[DFT-r2SCAN] CaRhGa (Pnma, orthorhombic): absorptive part of the interband relative permittivity at 3 eV = 9.9, absorptive part of the interband relative permittivity at 5 eV = 4.4
[DFT-r2SCAN] Li4FeN2 (P-1): hole effective mass at 21 degrees from the direction perpendicular to the bc plane = 3.7 m0, hole mass mh at 7 degrees from [111] = 4.9 m0, hole mass mh at 13 degrees from [01−1] = 7.2 m0
[r²SCAN+rVV10] C7H10N2O5 (P2_1, monoclinic): elastic stiffness constant C46 = -2.1 GPa
[r²SCAN+rVV10] Cs5AsP4S12 (P42/m): ab-plane effective electron mass = 12 m0, conduction-band effective mass along c = 1.9 m0
[r²SCAN+rVV10] RbPdHCl6 (P-1, triclinic): splitting of the top two valence bands = 0.26 eV
[DFT-r2SCAN] Li3ErY2Se6 (C2/m, monoclinic): conduction-band density-of-states effective mass = 1.2 m0, effective conduction band density of states (300 K) = 3.3e+19 cm^-3, energy separation between the two lowest conduction bands = 0.54 eV, hole effective mass = 0.77 m0, density of states effective mass of holes = 2.1 m0, effective density of states in the valence band at 300 K = 7.8e+19 cm^-3
[r²SCAN+rVV10] Fr4HgSb2 (R-3m, rhombohedral): E_form = -0.54 eV per atom
[DFT-HSE06] CaNi2O4 (C2/m, monoclinic): calculated bandgap energy = 1.70 eV
[DFT-r2SCAN] Sr2PdPt4In3 (P-4m2): DOS at the Fermi level (SOC included) = 0.50 per eV per atom
[DFT-r2SCAN] MnGeN2 (Pna21): energy above the convex hull = 7 meV/atom, cohesive energy per atom = 4.57 eV per atom, density = 5.46 g/cc [observed: density 5.15 g/cm³ (MgGeN2 type, orthorhombic, hydrostatic displacement in CCl4)]
[DFT-r2SCAN] Hf3Mn4Ge4 (Immm, orthorhombic): Hf-site μ_spin magnitude (incl. SOC) = 0.19 Bohr magnetons, Mn-site μ_spin magnitude (incl. SOC) = 3.14 Bohr magnetons
[DFT-HSE06] PbSeO3 (P21/c): calculated bandgap energy = 4.52 eV [observed: PbSeO3 (P21/m): band gap 3.17 eV]